* SnSi2O6 (C222): SevenNet-0 (machine-learned potential) V/N 16.6 Å^3/atom
* SnTa₂CGe₂ (I4̄m2): DFT-PBEsol V/N 21.3 Å^3/atom
* Ta5WN6 (P-31m): SevenNet-l3i5 (machine-learned potential) V/N 10.8 Å^3/atom
* ordered Ga₀.₅Al₀.₅P (P4̄m2): PBE+D3 V/N 20.8 Å^3/atom